According to r2SCAN, O-vacancy defect near the interface of an amorphous ZrO₂ film on amorphous Al₂O₃ (layer: amorphous Al₂O₃, distance from interface 1: 4.1 Å, bonded atoms: 3 Al) (remark: one site in one model; a nearby site is lower; a lower state of another sort isn't counted; includes a wider rearrangement of the stack; not converged with the cell's size; a lower structure may be missing; the same calculation in HSE06 missed its lab check) has an ε(+2/+1) − E_VBM, a-ZrO₂ of 3.27 eV.